{"formula": "IrPtCo₆Si₄", "sg": "Pm", "case": "(001) plane strained biaxially by -1%", "xc": "DFT-PBEsol", "net magnetic moment [μB/atom]": 0.18}
{"formula": "CrFe2Ni5", "sg": "I4/mmm", "case": "-2% biaxial strain in the (001) plane", "xc": "optB86b-vdW", "remark": "doubtful", "net magnetic moment [μB/atom]": 0.63}
{"formula": "SrCoCuGe2", "sg": "I-4m2", "case": "on the lattice of SrPdCuGe2", "xc": "DFT-r2SCAN", "net magnetic moment [μB/atom]": 0.35}
{"formula": "CsFe2As2", "sg": "I4/mmm", "xc": "r2SCAN+SOC", "net magnetic moment [μB/atom]": 0.47}